Simulation summary

CuAg (#11) by optB88-vdW (remark: doubtful: it includes the strain energy of another functional's geometry) → formation energy 0.11 eV/atom
MgGaSbS (#160), same cell size and shape as CdGaSbS by HSE06 → calculated band gap 1.51 eV
TiNbSe (#129) by rev-vdW-DF2 → calculated band gap 0.00 eV
BaRuSbO6 (#149) by HSE06 → magnetic moment 0.33 μB/atom
α-MgCl2 by rev-vdW-DF2 → shear modulus (Hill average) 13.61 GPa, Young's modulus (Hill average) 34.38 GPa, elastic constant C11 73.03 GPa, elastic constant C12 18.59 GPa, elastic constant C13 8.64 GPa
MgNi8 (#139), without spin polarization by GGA-PBEsol → lattice constant a 7.464 Å, lattice constant c 3.510 Å, density 8.389 g/cm³, mean distance to the nearest neighbour 2.420 Å
Ti4AlN3 (P63/mmc), +3.6% shear strain between [1-100] and [11-20] by HISS → energy relative to the unstrained cell 7.877 meV/atom, shear stress 6.314 GPa
Ge4SSeTe2 (#65) by r2SCAN-L → calculated band gap 0.00 eV
Mo3Pt5 (P4/mmm) by r²SCAN → density 17.25 g/cm³, mean distance to the nearest neighbour 2.728 Å, lattice constant a 2.745 Å, lattice constant c 16.13 Å, mean distance from the Mo site to its 12 nearest neighbours 2.756 Å
GaAlPAs (Pmm2), +2.25% biaxial strain in the (100) plane, other dimensions held by GGA-PBEsol → lowest optical phonon at the zone centre (negative if imaginary) 98.89 cm⁻¹
Al2TaC2 (Immm) by r2SCAN+SOC → volume 11.8 Å³/atom
Au3InSb2 (Cmcm), -1% uniaxial strain along [100] by N12 → density of states within about 0.4 eV of the Fermi level 0.375 states/eV per atom
MnRu3Ge4 (R3) by HSE06 → magnetic moment 0.59 μB/atom
Cs2YInI6 (#123) by vdW-DF-cx → density of states within about 0.2 eV of the Fermi level 0.105 states/eV per atom
PbTiAs2O8 (#12), (010) in-plane biaxial strain of +1.5% by HSE06 → calculated smallest direct gap 4.259 eV, hole mass (harmonic mean over directions) 1.274 m_e, energy relative to the unstrained cell 1.468 meV/atom, mean in-plane stress, positive in tension 1.421 GPa
PtTi4Al5 (#83), +1.2% uniaxial deformation along [001] by r²SCAN → lattice constant a 7.172 Å, lattice constant c 3.069 Å, density 5.486 g/cm³, mean distance to the nearest neighbour 2.679 Å, shortest distance from Pt to its first shell of neighbours 2.586 Å, longest distance from Pt to its first shell of neighbours 2.586 Å
Li2MnSiSe4 (#121), +2.25% biaxial (001) strain at constant perpendicular cell length by HSE06 → calculated band gap 2.97 eV
In8GaSi (#1) by PET-OMAD-S (machine-learned potential) → formation energy 0.10 eV/atom
ordered Zr0.5Ti0.5O2 (#47), -1.2% uniaxial deformation along [010] by GGA-PBEsol → hole mass (harmonic mean over directions) 2.128 m_e, energy relative to the unstrained cell 2.207 meV/atom, uniaxial stress, positive in tension -4.753 GPa
ordered Ti5Ta0.5Nb0.5 (#12) by r2SCAN+rVV10 → volume 17.3 Å³/atom
L12 TaCo3 (#221), -3% uniaxial deformation along [111] by PET-OMAD-S (machine-learned potential) → energy relative to the unstrained cell 15.04 meV/atom, uniaxial stress, positive in tension -14.31 GPa
Pt3S5Se (#146) by B3LYP → calculated band gap 1.46 eV
MgSc2S4 (Fd-3m), +1.5% uniaxial strain along [001] by GGA-PBEsol → static dielectric constant 15.8
V3Ir2 (#123) by GGA-PBEsol → density of states within about 0.2 eV of the Fermi level 0.989 states/eV per atom
Sc5Zn4Al (#123) by HSE06 → density of states within about 0.2 eV of the Fermi level 0.508 states/eV per atom, shear modulus (Hill average) 53.29 GPa, Young's modulus (Hill average) 130.5 GPa, elastic constant C11 118.0 GPa, elastic constant C12 57.41 GPa, elastic constant C13 62.02 GPa
BiFeO3 (R3c) by GAM (remark: not the ground state) → largest spin moment on one atom 3.967 μB [lab value: ordered moment = 3.7 μB (perovskite, for Fe, neutron diffraction)]
CaMg5InGa (#15) by LDA → formation energy -0.18 eV/atom
Sr6Ca6SnSi5 (#174), (0001) in-plane biaxial strain of -0.75% by HSE06 → calculated band gap 0.40 eV
H4MnAs3NS6 (#146), (0001) in-plane biaxial strain of +2.25% by r2SCAN+rVV10 → electron effective mass 0.92 m_e
ZrNb3CrN5 (#44) by WC → density of states within about 0.2 eV of the Fermi level 0.422 states/eV per atom, spin polarisation near the Fermi level 0.11 %, largest spin moment on one atom 1.901 μB
C6Al2Cl10N2S4 (#2) by GLLB-SC (remark: doubtful) → hole mass (harmonic mean over directions) 4.260 m_e
NbAgSi2 (P4/nmm) by PET-OMat-S (machine-learned potential) → formation energy -0.21 eV/atom